Calculated properties

Compound; Symmetry; Case; Method; Remark; Result
rutile stannic oxide; -; Fe_{Sn} center, charge -1, spin 5/2, about D2h symmetry, nucleus: Fe with 6 O at 2.04 to 2.05 Å, part of the defect and with the most spin; HSE06; "transition-metal guests' couplings missed their lab check; the orbital term is left out, and may be large"; "principal ⁵⁷Fe hyperfine value (smallest in size) -21.0 MHz; principal ⁵⁷Fe hyperfine value (middle in size) -21.1 MHz; principal ⁵⁷Fe hyperfine value (largest in size) -21.2 MHz; core-polarization part of the isotropic ⁵⁷Fe hyperfine coupling -30.5 MHz"
dehydrated a-SiO2 surface carrying free OH groups (1.4 per nm²) alongside strained, exposed Si atoms; -; "C atom (in C3H7O; bonded to 3 H and C; one of 2 alike) of reacted iPrOH (split into C3H7O (on Si) and H (on O)), coverage 0.69 per nm²"; PBEsol ΔSCF on r²SCAN+rVV10 geometries; "its lab check passed, but had no case like this; one small patch, and a learned potential made the glass; the surface is metastable, as it has a lower form; other products may be lower"; core-level C 1s binding energy (from the vacuum level of the adsorbate-free surface, calibrated to one measured line) 290.38 eV
adsorbate-free W(110); -; "N atom (in C8H23N4Ti; bonded to 2 C and Ti, and to W of the surface; one of 3 alike) of reacted Ti(NMe2)4 (split into C8H23N4Ti (on W) and H (on W)), coverage 0.88 per nm²"; PBEsol ΔSCF on r²SCAN+rVV10 geometries; "its lab check passed, but had no case like this; other products may be lower"; core-level N 1s binding energy (from the Fermi level, calibrated to one measured line) 399.00 eV
gaseous RuH2; -; name: ruthenium dihydride; ωB97M-V//ωB97X-D3(BJ); not checked against measurements; "vertical ionization energy 8.36 eV; adiabatic ionization energy (the cation is rearranged) 7.32 eV; adiabatic electron affinity 1.06 eV; anion vertical detachment energy 2.08 eV"
polar o-phase (Pca21) HfO2 (010) film with 6 layers of metal ions and vacuum on both sides; -; polar axis c, with 1 × (O replaced by NH) on each face per 26 Å² cell; HSE06 on r²SCAN+rVV10 geometries; "not checked against measurements; sensitive to the arrangement of H; the k-mesh can miss a band edge"; "ionisation energy (mean of both faces) 6.32 eV; electron affinity (mean of both faces) 2.11 eV; calculated band gap (counting any surface states) 4.2 eV"
aqueous-phase rupture of the Si–O linkage in SiF3-OSiH3, a cluster mimicking SiO2, by a pair of HF molecules; -; 3 further explicit waters, etchant at 1 mol/L, its parts already together, associative path; ωB97M-V/SMD//B3LYP-D4; this method missed its lab check; "gas-phase electronic part of the Gibbs energy barrier at 25 °C -11.8 kJ/mol; continuum solvation part of the Gibbs energy barrier at 25 °C -12.1 kJ/mol; zero-point part of the Gibbs energy barrier at 25 °C 1.7 kJ/mol; thermal enthalpy part of the Gibbs energy barrier at 25 °C 0.4 kJ/mol; entropic (-TΔS) part of the Gibbs energy barrier at 25 °C 50.3 kJ/mol"
the (30-34) twin boundary in WC-type WC; -; -; r2SCAN; "not checked against measurements; a lower structure may exist"; work of separation to the crystal's plain, relaxed faces 5.46 J/m²
the reaction CCHCHC(C)O* → CCHCHCO* + C* on Ir(211); -; -; r²SCAN+rVV10//rev-vdW-DF2; not checked against measurements; reaction energy (each species adsorbed separately) -0.11 eV
HfO2 on Ge(001); -; "Ge atom (bonded to 1 H at 1.52 Å and 3 Ge at 2.43 to 2.48 Å; 0.6 Å into the Ge from the interface) in a stack"; HSE06 ΔSCF; "atoms' shifts narrowly missed their lab check; one small model of the interface"; core-level Ge 2p binding-energy shift (relative to the mean line inside the Ge) -0.34 eV
InGaZnO4; P2/m; Si on Ga's site, Ga and Zn ordered in rows, charge +1, atom: O with 1 Si at 1.64 Å and 2 Zn at 2.04 Å, 1.6 Å from the defect; HSE06 ΔSCF on r²SCAN geometries; such values missed their lab check; "core-level O 1s binding-energy shift (relative to the same site in the perfect crystal) 0.91 eV; core-level O 1s binding-energy shift (relative to the mean over O's sites in the perfect crystal) 0.97 eV"
amorphous SiO2/amorphous InGaZnO4 heterostructure; -; "Zn atom (bonded to 4 O at 1.90 to 2.05 Å; 2.4 Å from the defect's centre; 3.8 Å into the amorphous InGaZnO4 from the interface) at interstitial H (charge +1; 6.0 Å into the amorphous InGaZnO4 from the interface) in a stack"; r²SCAN ΔSCF on HSE06 geometries; "atoms' shifts narrowly missed their lab check; one small model of the interface"; core-level Zn 2p binding-energy shift (relative to the same atom without the defect) 0.58 eV
Ge(100)-2×1 with the dangling bond of every dimer atom saturated by one H; -; etch step (*Ge)2(*GeH)GeH + HF(g) + H2O(g) → (*Ge)(*GeH)GeHF + *GeH + H2O(g) (HF breaking the Ge-Ge back bond, with H2O as the proton's relay), 1.28 nm² cell; HSE06-D3(BJ)//r²SCAN+rVV10; not checked against measurements; "co-adsorption energy of both molecules before reaction (negative if bound) -0.72 eV; reaction energy (from the separated reactants to the separated products) 0.53 eV; reaction energy (from the separated reactants to the adsorbed products, before desorption) 0.11 eV; desorption energy of the gaseous product 0.42 eV"
coincidence interface of NiAl(110) with N-terminated wurtzite AlN(000-1); -; matched at 8:11 surface cells, rotated by 12.4°, AlN strained by 3.7% and -2.7%; PBEsol; "the same calculation in r2SCAN missed its lab check; an idealized interface; the partner is strained, as a thick film wouldn't be; a lower structure may exist"; work of separation (each face keeping its interfacial atoms) 4.19 J/m²
polar orthorhombic (Pca21) Hf0.5Zr0.5O2 with Sc on 6.25% of the cation sites and compensating vacancies on 1.56% of the O sites; -; (001) film at +3% biaxial strain, one quasi-random Hf15Zr15Sc2O63 cell; LDA; not checked against measurements; calculated band gap (counting any defect levels) 3.4 eV
polar o-phase of Hf0.5Zr0.5O2 (Pca2_1) with Ge substituting 3.12% of the cations and 3.12% of the O sites left vacant without charge compensation; -; stress-free, one quasi-random Zr16Hf15GeO62 cell, uniform polarization reversal through the tetragonal structure; r2SCAN; not checked against measurements; "switching barrier 48.1 meV per formula unit; energy of the reversed state relative to the start, with the dopants left in place 27.7 meV per formula unit; spontaneous polarization (half the charge switched along c) 46.2 μC/cm²"
Cl atom elimination from AlCl(NCO) upon gas-phase electron capture to leave the Al(NCO)⁻ anion; -; -; PBE0-D3(BJ)//ωB97X-D3(BJ); not checked against measurements; thermochemical threshold energy at 0 K 2.81 eV
pristine NiSi(010) in the Pnma setting with b as the smallest lattice parameter; -; "Si atom (in C3H9Si; bonded to 3 C, and to Si of the surface) of reacted SiMe3F (split into C3H9Si (on Si) and F (on Si)), coverage 0.89 per nm²"; r²SCAN on r²SCAN+rVV10 geometries; "the thin slab distorts; the surface is metastable, as it has a lower form; other products may be lower"; "Bader charge of Si (ground state) 2.32 e; Bader charge of Si (with the core hole, counting its charge) 1.03 e; adsorbate's gain of Bader electrons with the core hole (which overstates the charge transfer) 1.14"
polar orthorhombic (Pca21) ZrO2 with Mg on 6.25% of the cation sites and compensating vacancies on 3.12% of the O sites; -; stress-free, one quasi-random Zr30Mg2O62 cell, single domain, axis 1 the long one and 3 along the polarization as counted from fluorite; PBEsol; not checked against measurements; "elastic constant C44 63 GPa; elastic constant C55 64 GPa; elastic constant C66 87 GPa"
rock salt Ga0.75Sc0.25N with Gd on 4.17% of the cation sites; -; stress-free, one quasi-random Ga34Sc12Gd2N48 cell; r²SCAN+rVV10; -; "effective coordination number of N 5.8; mean bond length of N 2.155 Å"
aqueous C4H5O5⁻; -; "singlet, closed by a hydrogen bond from an acidic OH to another of its oxygens, protonated at alcohol O and carboxyl O; ligand, in any protonation state: L-malate"; B3LYP-D4/C-PCM with no outer waters; -; highest harmonic wavenumber 3605 cm-1
amorphous Al2O3 film surface with an areal OH density of 7.2/nm²; -; "reaction O-H* + Hf(NMe2)4 → O-Hf(NMe2)3* + HNMe2 (Hf(NMe2)4 = tetrakis(dimethylamido)hafnium) at a full inhibitor layer of bis(dimethylamino)dimethylsilane (bound by SiMe2(NMe2)2 + H* → SiC4H12N* + C2H7N; 1.8 per nm²), less one molecule per cell,, 1.11 nm² cell, gas at 10 Pa"; transition-state theory on r²SCAN+rVV10; "not checked against measurements; one patch of a glass that a learned potential made; the slab has a lower form; with estimated vibrations"; log10 of the reaction probability per collision (250 °C) 0.0
the reaction Ru(CH3C(O)CHC(CH2)O)* → Ru* + CH3C(O)CHC(CH2)O* on Ru(10-15); -; -; RPBE//rev-vdW-DF2; no saddle, and the path may rise further; energy of the proposed path's top above the adsorbed reactant 0.95 eV
gas-phase dissociative ionization e⁻ + Co(EtCp)H → Co(EtCp)⁺ + H + 2 e⁻; -; -; ωB97M-V//ωB97X-D3(BJ); not checked against measurements; thermochemical threshold energy at 0 K 9.53 eV
TiAl (titanium aluminide); P4/mmm, No. 123; P bound to the Ti vacancy, P next to 7 Ti and 5 Al, one Al atom moved from its own site to a site of Ti, including the vacancy's formation, P taken from P2 gas, removed Ti referred to the pure element; r²SCAN+rVV10 on rescaled r²SCAN geometries; "not checked against measurements; run without spin, though r2SCAN would give the crystal moments"; "solution energy (without zero-point energy) -1.54 eV; solution energy (with zero-point energy from r2SCAN) -1.52 eV"
C at the asymmetric 35.4° grain boundary (1 -4 1)/(-11 -4 5) (Σ27) in bcc Mo; -; lowest arrangement found, 6.33 solute atoms per nm²; PBEsol + Landauer transport; "the same calculation in r2SCAN missed its lab check on pure metals' clean boundaries; the solute changed the boundary's structure"; "specific resistance added to the clean boundary's 0.241 fΩ m²; specific resistance 1.15 fΩ m²; mean electron reflection probability (incident from the (1 -4 1) grain) 59.4 %; mean electron reflection probability (incident from the (-11 -4 5) grain) 58.9 %; Landauer conductance per area 0.5145 ×10¹⁵ S/m²"
tetragonal ZrO2 (P42/nmc) whose cation sites are 12.5% La and 6.25% Ti and whose O sites are 3.12% vacant for charge compensation; -; stress-free, one quasi-random Zr26La4Ti2O62 cell; HSE06 on r²SCAN+rVV10 geometries; "not checked against measurements; the polar phase is strongly distorted; the tetragonal cell is distorted, and is tetragonal only on average"; "highest filled level relative to the polar Pca21 phase's (aligned at the anions) -0.02 eV; lowest empty level relative to the polar Pca21 phase's (aligned at the anions) 0.44 eV"
anatase TiO2 with 2 In for Ti and 2 interstitial Li in 8 formula units; -; lowest arrangement found, stress-free, space group P1, the ideal anatase cell's axes a ≤ b; PBEsol; not checked against measurements; "lattice constant a 3.890 Å; lattice constant b 3.947 Å; lattice constant c 9.716 Å; volume per formula unit 37.29 Å³; largest deviation of a cell angle from 90° 0.7 degrees"
regular Si-Si bond near the SiO2/Si0.75Ge0.25(001) interface with Si0.75Ge0.25 strained to Si; -; 1.6 Å into the Si0.75Ge0.25 from interface 1, at a site bonded to 1 O + 3 Si; HSE06; "one site in one model; one charge is only metastable; this method missed its lab check; includes rebonding"; "vertical level above valence band of Si0.75Ge0.25 (charge +1 to 0) 0.38 eV; relaxation energy after the vertical transition (charge +1 to 0) 1.50 eV; mass-weighted displacement ΔQ between the charge states (+1/0) 10.7 amu^½ Å"
3R-tantalum carbosulfide; R-3m, No. 166; r2SCAN structure; LAK; without dispersion, so weakly bound layers or chains may lie too far apart; mean Fermi velocity 6.87 ×10⁵ m/s
2H-tungsten disulphide; P6_3/mmc, No. 194; V_{S} center, 2H polytype, at the measured lattice, charge 0, atom: S with 3 W at 2.37 Å, 3.2 Å from the defect; r2SCAN; the vacancy's electrons may be shared out unevenly; "Bader charge of S (ground state) -0.69 e; change in the Bader charge of S (from the perfect crystal) -0.01 e"
amorphous Si3N4, surface groups: 4.3 NH2/nm² + 4.3 NH/nm²; -; "reaction [C2H3O2]* + Mo(CO)6 → [C2H3O2]Mo(CO)5* + CO at a full inhibitor layer of acetic acid (bound by AcOH + NH2* → C2H3O2* + NH3; 4.3 per nm²), less one molecule per cell,, 1.16 nm² cell, gas at 10 Pa"; transition-state theory on r²SCAN+rVV10; "not checked against measurements; its edge-sharing tetrahedra may be unusually reactive; one patch of a glass that a learned potential made; the slab has a lower form; with estimated vibrations"; "Arrhenius activation energy of the reaction from the adsorbed state (250 °C) 1.18 eV; log10 of the prefactor of the reaction from the adsorbed state in s⁻¹ (250 °C) 12.8; log10 of the rate constant of the reaction from the adsorbed state in s⁻¹ (250 °C) 1.5; log10 of the reverse rate constant in s⁻¹ (250 °C) 7.5; log10 of the reaction probability per collision (250 °C) -10.0"
amorphous Ta2O5 with 4.7 OH per nm²; -; full inhibitor layer of aniline (bound by aniline + OH* → C6H6N* + H2O), 1.27 nm² cell, 3.9 molecules per nm²; optB88-vdW//r²SCAN+rVV10; "r2SCAN+rVV10 missed its lab check on layers' densities and losses; one patch of a glass that a learned potential made; the full layer is unfavourable at 200 °C and 100 Pa; the slab has a lower form"; "mean reaction energy per molecule -0.01 eV; reaction energy of putting back the most weakly held molecule 0.18 eV"